First-principles data

When Ag₂CuMnO₄ (P2/m, monoclinic) is calculated with r²SCAN+U, the C11 is 166 GPa, the C12 is 68.8 GPa, the C13 is 106 GPa, the C22 is 272 GPa, the C23 is 96.7 GPa and the C33 is 389 GPa.